Simulation summary

Lu2Mn2O7 in Fd-3m, at 4 GPa
functional: r2SCAN
atomic volume: 11 A^3/atom